Calculated properties

MACE-MPA-0+D3(BJ) (machine-learned potential) gives Sc substituting for Ca in CaCuF5 (space group C2/c) (1 in 4) (remark: not the ground state) a substitution energy of -2.91 eV.
DFT (LDA) gives neutral hydrogen at an interstitial site (Hᵢ) in Co₃MoRh₃Ta (space group P6̄m2, No. 187) (24-atom cell) (remark: doubtful: the result may have an error that comes from the set-up or the analysis) a density of states within about 0.4 eV of the Fermi level of 0.836 states/eV per atom.
DFT-r2SCAN gives Co₅NbRuW (space group Pmm2, No. 25) a lattice constant a of 3.619 Å, a lattice constant b of 3.652 Å and a lattice constant c of 7.253 Å.
DFT-r2SCAN predicts that cadmium on the magnesium site (Cd(Mg)) in Mg₂Ni₉Sc (space group R3̄m, No. 166) (1 in 6) has a lattice constant a of 4.742 Å, a lattice constant c of 23.40 Å, a mean distance from the doped site to its 15 nearest neighbours of 2.828 Å and a change in volume per atom of 0.313 %.